## trigonal Ga₈TeSe₅S₂ (P3m1), neutral V_Se (site 5 of 5), 48-atom supercell
rVV10 results
calculated gap between filled and empty levels: 0.055 eV

## orthorhombic Sr₂InAs₂(1 0 0) (Cmc2₁), slab thickness = 8.6 Å
r2SCAN results
ionization energy: 3.75 eV

## Hf₃TiS₄Se₄, Te_S (site 4 of 4) in a sheet, on 1 of 12 sublattice sites
r2SCAN+rVV10 results
electron affinity: 5.43 eV

## rhombohedral Zr₃Ti₃NbN₇ (R3m)
MACE-MPA-0 (machine-learned potential) results
shear modulus (Hill average): 130.7 GPa
Young's modulus (Hill average): 336.6 GPa
elastic constant C11: 427.8 GPa
elastic constant C12: 167.7 GPa
elastic constant C13: 197.7 GPa
elastic constant C33: 394.4 GPa

## tetragonal MgHgSn₂As₄ (I4̄), Ga_Sn (site 1 of 2), on 1 of 8 sublattice sites
HSE06 results
calculated widest gap near the Fermi level: 0.488 eV
calculated gap between filled and empty levels: 0.000 eV

## tetragonal HfZr₃Au₂(1 1 0) (P4mm), slab thickness = 4.6 Å
r2SCAN results
density of states within about 0.2 eV of the Fermi level: 1.303 states/eV per atom

## orthorhombic K₂PtSb₂(1 0 0) (Cmcm), slab thickness = 6.9 Å
HISS results
remark: doubtful: the cells may differ in a second way, such as a distortion that only some of them made, so their differences needn't come from the stated change
calculated band gap: 1.71 eV

## In4Al4As3Sb5 (Fmm2)
HSE06 results
calculated widest gap near the Fermi level: 0.931 eV
calculated gap between filled and empty levels: 0.931 eV

## hexagonal TaCo₃ (P6₃/mmc), Ni_Co, on 1 of 18 sublattice sites
SOGGA11 results
remark: doubtful: it includes the strain energy of another functional's geometry
substitution energy: -0.07 eV

## tetragonal Nb₆VPd(1 0 0) (I4/mmm), slab thickness = 9.1 Å
PBEsol results
calculated band gap: 0.00 eV

## tetragonal La₂Rh₃AuSb₄ (P4̄m2), neutral Au_Sb (site 3 of 3), pure-element reservoirs, 30-atom supercell
r2SCAN results
defect formation energy: 1.56 eV

## orthorhombic AgRh₃Ni₅ (Fmm2)
LDA results
density of states within about 0.4 eV of the Fermi level: 1.578 states/eV per atom
spin polarisation near the Fermi level: -29.28 %
largest spin moment on one atom: 0.681 μB

## orthorhombic Sc₇Te (Cmcm)
GAM results
density of states within about 0.4 eV of the Fermi level: 1.300 states/eV per atom

## tetragonal GdRuSi(1 0 0) (P4/nmm), slab thickness = 8.3 Å
v2-sregTM results
work function: 3.68 eV

## tetragonal CaCo₂As₂(1 0 0) (P4/nmm), slab thickness = 6.1 Å
LDA results
density of states within about 0.2 eV of the Fermi level: 0.818 states/eV per atom
largest spin moment on one atom: 0.003 μB

## cubic Ta₃V₅Mo₄Os₄ (P4̄3m)
r2SCAN results
energy of formation: -0.36 eV/atom